DFT results

formula & symmetry & system & functional & remark & result \\
\hline
GeTiZr & I4/mmm, no. 139 & (0 0 1) surface plane, 22.3 Å thick & HISS & - & WF 3.3 eV \\
Zr2RuZn3 & R-3m & neutral Zn vacancy, 24-atom cell, from the pure elements & r2SCAN+SOC & - & ΔEf 2.1 eV \\
As2BaNiTi & I-4m2, no. 119 & (1 0 0) surface plane, 8.0 Å thick & r2SCAN meta-GGA & - & mean NN distance 2.583 angstrom; slab thickness between the outermost nuclei 7.151 angstrom; shortest interatomic distance d_min 2.312 angstrom \\
OSbSe & C2, no. 5 & - & MACE-MPA-0+D3(BJ) (machine-learned potential) & doubtful: it relaxed to a cell whose proportions differ from the given one's by over 8%; without LO-TO splitting & highest optical phonon frequency at Γ 491 1/cm \\
Pd5Au2Sb & C2/m & neutral O interstitial, 32-atom cell, from the pure elements & DFT-LDA & doubtful: it includes the strain energy of another functional's geometry & ΔEf 0.0 eV \\
stannite Cu2SiTe4Zn & - & B substitutional on Si, on 1 of 4 sublattice sites & BEEF-vdW & doubtful: it includes the strain energy of another functional's geometry & ΔE_sub 1.1 eV \\
PtV2 & Fmmm, no. 69 & (0 0 1) surface plane, 5.9 Å thick & r2SCAN meta-GGA & - & electronic density of states near the Fermi level (within about 0.2 eV) 1.327 states/eV per atom \\
CoNi5 & P4/mmm & (101) surface, 9.5 Å film & HSE06 hybrid DFT & doubtful: the cells may be in different spin or electronic states, so their differences needn't come from the stated change & WF 4.0 eV \\
Al3Pt4Sc & R-3m, no. 166 & (11-20) surface plane, 8.6 Å thick & HSE06 hybrid DFT & - & electronic density of states near the Fermi level (within about 0.2 eV) 0.330 states/eV per atom \\
TiNbGaAl & Pmmm & Zr substituting for Ti, 1 in 8 & GGA-PBEsol & - & electronic density of states near the Fermi level (within about 0.4 eV) 0.557 states/eV per atom \\
Ag2BaS4V & I222, no. 23 & - & GGA-PBEsol & without LO-TO splitting & highest optical phonon frequency at Γ 420 1/cm \\
AlTa & I4_1/amd, no. 141 & Ga substitutional on Al, on 1 of 18 sublattice sites & HSE06 hybrid DFT & - & electronic density of states near the Fermi level (within about 0.4 eV) 0.450 states/eV per atom \\
S5Se2Zn7 & Imm2, no. 44 & neutral S vacancy (site 3 of 3), 28-site supercell, all Δμ = 0 relative to the elemental phases & HSE06 hybrid DFT & - & ΔEf 3.9 eV \\
CsNaMg2Sb2 & P4mm & neutral Sb vacancy (site 2 of 2), 24-atom cell, from the pure elements & HSE06 hybrid DFT & doubtful: it includes the strain energy of another functional's geometry & ΔEf 3.2 eV \\
AgBaSi & Immm, no. 71 & - & BLYP & - & electronic density of states near the Fermi level (within about 0.2 eV) 0.628 states/eV per atom \\
In2O6SnSr & R3, no. 146 & Ba substitutional on Sr, on 1 of 4 sublattice sites & HSE06 hybrid DFT & doubtful: it includes the strain energy of another functional's geometry & ΔE_sub 0.6 eV \\